TaRuCoAl in #99, +1.5% biaxial strain parallel to (001), zero out-of-plane strain
functional: PBEsol
remark: without LO-TO splitting
highest zone-center phonon: 364 cm⁻¹

TiNiSi in #216, -3.6% equibiaxial strain in (110)
functional: LDA
remark: without LO-TO splitting
highest zone-center phonon: 410 cm⁻¹

BaAu2Se2 in #139
functional: PBE+D3
remark: without LO-TO splitting
highest zone-center phonon: 147 cm⁻¹

In3GaSbP3 in #160, -1.5% biaxial strain parallel to (0001), zero out-of-plane strain
functional: PBE
remark: without LO-TO splitting
highest zone-center phonon: 305 cm⁻¹